Computed values

cubic perovskite BTO by MACE-MPA-0 (machine-learned potential) -> energy relative to the Amm2 structure 12.06 meV/atom
HfH<sub>2</sub>S<sub>2</sub> [C2/m] by DSH -> calculated smallest direct gap 3.449 eV
Cu<sub>2</sub>La<sub>2</sub>O<sub>5</sub> [Pbam], biaxially strained by -2.4% in the (001) plane by BEEF-vdW -> density of states within about 0.4 eV of the Fermi level 0.244 states/eV per atom
CoUBa<sub>2</sub>S<sub>6</sub> [Fm-3m] by HSE06 -> magnetic moment 0.10 μB per atom
La<sub>3</sub>GeS<sub>2</sub> [C2/c] by HSE06 (remark: doubtful: it includes the strain energy of another functional's geometry) -> energy relative to the Immm order -1.485 meV/atom
FeCuSi [Cmcm] by HSE06 -> density of states within about 0.4 eV of the Fermi level 0.243 states/eV per atom, largest spin moment on one atom 2.878 μB
BiIn<sub>2</sub>Pd<sub>4</sub>Zr<sub>4</sub>Sb [I-4], ε<sub>biax</sub> = +1.5% in the (001) plane, all other strains zero by HSE06 -> calculated band gap 0.60 eV
Zn<sub>5</sub>Mg<sub>2</sub>O<sub>7</sub> [Imm2], Imm2 ordered phase, 29% dissimilar pairs by SOGGA -> electron effective mass 0.20 electron masses
Ir2NiAg3 [C2/m] by MACE-MPA-0 (machine-learned potential) -> shear modulus (Hill average) 53.18 GPa, Young's modulus (Hill average) 144.2 GPa, Poisson's ratio (Hill average) 0.356, longitudinal speed of sound in a polycrystal 4.156 km/s, transverse speed of sound in a polycrystal 1.965 km/s, elastic Debye temperature 264.6 K
bromoform (CHBr<sub>3</sub>) [P6<sub>3</sub>] by rVV10 (remark: without LO-TO splitting) -> highest zone-center phonon 3067 cm⁻¹
Cd<sub>2</sub>Ag<sub>3</sub>AsO<sub>6</sub> [C2/m] by HSE06 -> calculated band gap 1.36 eV
Zn<sub>2</sub>CuCaSe<sub>4</sub> [I-42m], ε = +2.4% along [110], all other strain components zero by PBEsol -> energy relative to the unstrained cell 2.583 meV/atom, uniaxial stress, positive in tension 1.457 GPa
Eu<sub>2</sub>O<sub>2</sub>Te [P-3m1] by PBEsol -> density of states within about 0.2 eV of the Fermi level 2.320 states/eV per atom, spin polarisation near the Fermi level 92.15 %, largest spin moment on one atom 6.216 μB
Ni<sub>8</sub>V [I4/mmm] by PET-OMat-S (machine-learned potential) -> volume 10.9 Å³ per atom
indium aluminum tungsten oxide InAlWO6 [P-31c], -1.2% biaxial strain in the (11-20) plane by HSE06 -> calculated band gap 4.03 eV
Zn<sub>2</sub>AlSbO<sub>6</sub> [R3] by r²SCAN -> formation energy -2.07 eV per atom
ordered Cd<sub>0.6</sub>Hg<sub>0.4</sub>Se<sub>0.8</sub>Te<sub>0.2</sub> [R3m] by PET-OMAD-S+D3(BJ) (machine-learned potential) -> shear modulus (Hill average) 12.39 GPa, Young's modulus (Hill average) 34.48 GPa, elastic constant C11 74.44 GPa, elastic constant C12 44.52 GPa, elastic constant C13 39.63 GPa, elastic constant C33 79.35 GPa
CoSmSi [P4/nmm], at 9 GPa by PBEsol -> density of states within about 0.2 eV of the Fermi level 2.824 states/eV per atom, spin polarisation near the Fermi level 76.20 %, largest spin moment on one atom 5.436 μB
GaNiLa<sub>2</sub>O<sub>6</sub> [C2/m], (001)-layered antiferromagnetic order by PBEsol -> volume 11.4 Å³ per atom
C<sub>3</sub>I<sub>6</sub> [P-1], cell parameters taken from C<sub>3</sub>Br<sub>6</sub> by HSE06+D3(BJ) (remark: doubtful) -> hole mass (harmonic mean over directions) 0.694 m_e
MgScAg2 [P4/mmm] by r²SCAN -> volume 19.1 Å³ per atom
Si4CGe3 [P3m1] by GFN1-xTB (tight binding) -> volume 19.9 Å³ per atom
Zr3Pd2Ni2P4 [Pm] by r²SCAN -> lattice constant a 6.461 Å, lattice constant b 3.768 Å, lattice constant c 7.143 Å, density 6.952 g/cm³, mean distance to the nearest neighbour 2.407 Å, β of the conventional cell 91.54 °
Sc4ZnCuGa2 [P4/mmm] by vdW-DF -> density of states within about 0.2 eV of the Fermi level 0.799 states/eV per atom